Simulation summary

| Compound | Symmetry | Case | Theory | Mean separation of the defect's beryllium atom from 3 neighbouring nitrogen atoms [Å] | Total magnetic moment (spin contribution) [μ_B] |
|---|---|---|---|---|---|
| wurtzite GaN | P6$_{3}$mc | complex formed by P on the N site and Be on the Ga site, C1 geometry, q = +1 | r2SCAN meta-GGA | 1.693 | 0 |